At the r2SCAN+rVV10 level, Cs3SbBr6 [Fm-3m] shows a cell volume per atom of 45 A^3/atom.